Simulation summary

Cs2Sn2O3 (space group Pnma)
functional: r2SCAN+rVV10
heat of formation: -1.63 eV per atom

Sc3BiPO (space group P21/m)
functional: r2SCAN
V_zz(Bi): 17.3 ×10²¹ V/m²
electric field gradient asymmetry η at the bismuth nucleus: 0.76
Bi quadrupolar coupling magnitude: 176 MHz
highest-frequency Bi NQR line: 28.0 MHz
V_zz(P): 0.87 ×10²¹ V/m²
electric field gradient asymmetry η at the phosphorus nucleus: 0.65

Ti2PdN (space group R3m)
functional: r2SCAN
V_zz(N): 0.07 ×10²¹ V/m²
electric field gradient asymmetry η at the nitrogen nucleus: 0.00
N quadrupolar coupling magnitude: 0.033 MHz
highest-frequency N NQR line: 0.025 MHz

Ca4Al3CrSiBO14 (space group P1)
functional: r2SCAN+U
⟨V_Bader⟩(Ca): 12.1 Å³
⟨V_Bader⟩(Al): 3.5 Å³
⟨V_Bader⟩(Cr): 8.2 Å³
⟨V_Bader⟩(Si): 2.8 Å³
⟨V_Bader⟩(B): 1.3 Å³
⟨V_Bader⟩(O): 15.6 Å³

La5AuGe3 (space group P-62m)
functional: r2SCAN
mean atomic volume: 28.5 Å³ per atom

NbI5 (niobium pentaiodide) (space group P-1)
functional: r2SCAN+rVV10
computed E_g: 0.87 eV
experimental value: NbI5 (phase not stated): band gap = 1.0 eV

Ca2Pd3Cu (space group R-3m)
functional: r2SCAN
remark: metallic, and in good metals electrons carry most of the heat
κ_el at 300 K from the Wiedemann–Franz relation: 73 W/m-K
B/G ratio: 2.48
P-wave velocity V_P: 4.62 km s⁻¹
S-wave velocity V_S: 2.37 km s⁻¹
mean sound velocity v_m: 2.65 km s⁻¹
Debye temperature θ_D: 300 K
amorphous limit of the lattice thermal conductivity: 0.75 W/m-K

Ca2TiVO6 (space group P21/c)
functional: r2SCAN+U
hole effective mass at 6 degrees from the direction perpendicular to the ab plane: 3.3 m₀
hole band mass in a direction inclined at 6° to [100]: 5.8 m₀
m_h* (∥ b): 8.3 m₀

Ca3In2Ga (space group P-3m1)
functional: r2SCAN
perceptual lightness L*: 82
a*: 9
b* (CIELAB color): 5
C* value in CIELAB color space: 11

MgZrNi (space group Cmcm)
functional: r2SCAN
reflectance dip wavelength: 400 nm
reflectance at the dip: 48 %

CoTiF6 (space group R-3)
functional: r2SCAN+U
B/G ratio: 0.70
P-wave velocity V_P: 4.03 km s⁻¹
S-wave velocity V_S: 2.83 km s⁻¹
mean sound velocity v_m: 3.07 km s⁻¹
Debye temperature θ_D: 388 K
amorphous limit of the lattice thermal conductivity: 0.97 W/m-K

Rb5ErMo4O16 (space group P2/c)
functional: r2SCAN
n-type DOS effective mass: 10 m₀
conduction-band effective DOS at 300 K: 8.5e+20 per cm³
gap to the next-higher conduction band: 0.00 eV
hole mass: 14 m₀
density-of-states mass m_d* for holes: 11 m₀
N_V (300 K): 8.8e+20 per cm³

Cs2SrMgI6 (space group Fm-3m)
functional: r2SCAN+rVV10
n-type DOS effective mass: 0.33 m₀
conduction-band effective DOS at 300 K: 4.8e+18 per cm³
gap to the next-higher conduction band: 0.68 eV
hole mass: 1.3 m₀
density-of-states mass m_d* for holes: 5.3 m₀
N_V (300 K): 3e+20 per cm³

RbKPuF6 (space group P-31c)
functional: r2SCAN
net magnetic moment μ: 0.44 Bohr magnetons per atom

K2CePa2Se6 (space group C2/m)
functional: r2SCAN+rVV10
⟨V_Bader⟩(K): 22.3 Å³
⟨V_Bader⟩(Ce): 21.6 Å³
⟨V_Bader⟩(Pa): 22.3 Å³
⟨V_Bader⟩(Se): 40.2 Å³

Ca2NiZn (space group Amm2)
functional: r2SCAN
orbital-resolved DOS at E_F for Ca 3d (eV⁻¹ per Ca atom): 0.43
orbital-resolved DOS at E_F for Ni 3d (eV⁻¹ per Ni atom): 0.39
orbital-resolved DOS at E_F for Zn 3d (eV⁻¹ per Zn atom): 0.009